DFT results

| Formula | Case | Functional | Remark | Nitrogen partial atomic charge (IAO scheme, ground state) [e] |
|---|---|---|---|---|
| Si$_3$N$_4$ on (001)-oriented Si | N atom (bonded to 1 H at 1.02 Å and 2 Si at 1.70 to 1.73 Å; 0.5 Å from the defect's centre; 0.1 Å into the amorphous Si3N4 from the interface) at an N dangling bond (backed by two Si) with added H (charge +2; 0.1 Å into the amorphous Si3N4 from the interface) in a stack | HSE | one small model of the interface; includes a wider rearrangement of the stack | -1.02 |
| SiO$_2$/GaN stack with interfaces on the polar GaN faces | N atom (bonded to 1 Si at 1.77 Å and 3 Ga at 1.94 to 2.00 Å; bonded to the added Si; 1.5 Å into the GaN from the interface at the Ga face (0001) of GaN) at a Ga dangling bond (backed by three N) with Si in place of the Ga (charge +1; spin moment 1 μB; 0.8 Å into the GaN from the interface at the Ga face (0001) of GaN) in a stack | HSE | one small model of the interface | -0.92 |
| Si$_3$N$_4$/Al$_{0.25}$Ga$_{0.75}$N stack with interfaces on the polar Al$_{0.25}$Ga$_{0.75}$N faces | N atom (bonded to 1 H at 1.03 Å, 2 Si at 1.90 to 1.91 Å and 1 Ga at 2.12 Å; 4.0 Å from the defect's centre; 1.4 Å into the amorphous Si3N4 from the interface at the metal face (0001) of Al0.25Ga0.75N) at a Ga dangling bond (backed by three N) (charge +1; 1.1 Å into the Al0.25Ga0.75N from the interface at the metal face (0001) of Al0.25Ga0.75N) in a stack | HSE | one small model of the interface | -0.85 |